First-principles data

According to rev-vdW-DF2, a neutral S vacancy (site 2 of 5) in Hf2Zr2S5Te3 (P1) (24-atom cell, from the pure elements) has a defect formation enthalpy ΔHf of 4.14 eV.
At the mBEEF level, a (110) slab of Ti2FePt (P4/mmm) (4.0 Å slab) shows a density of states within about 0.2 eV of the Fermi energy of 0.782 states/eV per atom.
At the optPBE-vdW level, C substituting for N (next to 5 Hf and 1 Ti) in Hf2TiN2 (C2/m) (1 in 12) shows a density of states within about 0.4 eV of the Fermi energy of 0.468 states/eV per atom.
According to DFT (PBEsol), a (001) slab of Hf2RuAu6 (C2/m) (12.4 Å slab) has a workfunction of 4.62 eV.
At the r2SCAN meta-GGA level, V(Mg)× in Li2MgMnF6 (R3) (supercell of 40 atoms) shows an average outward displacement of the defect's nearest neighbors of 0.181 Å and a maximum host-atom displacement of 0.380 Å.
At the HSE03 level, a (110) slab of Zr3ZnO (Cmcm) (12.9 Å slab) shows a density of states within about 0.2 eV of the Fermi energy of 0.641 states/eV per atom.
According to r2SCAN meta-GGA, FeSN (Pmn21) has a V/N of 10.3 A^3/atom.
According to HSE06 hybrid DFT, a (001) slab of BaCuGa2 (Cmcm) (14.2 Å slab) has a workfunction of 3.07 eV.